First-principles data

monoclinic hafnium dioxide, N_O–Ta_Hf center, charge +1, spin 1/2, on the O site with 3 Hf at a mean 2.08 Å, about C1 symmetry, nucleus: Hf with 6 O at 2.05 to 2.24 Å and 1 N at 2.16 Å, 2.16 Å from the atom with the most spin | DFT-HSE06 (remark: this charge is never the stable one) | spin density integrated over the atom's Voronoi cell 0.002 electrons | integrated s spin density inside the atomic PAW sphere -0.001 electrons | atomic d spin population ρd (PAW sphere) -0.002 electrons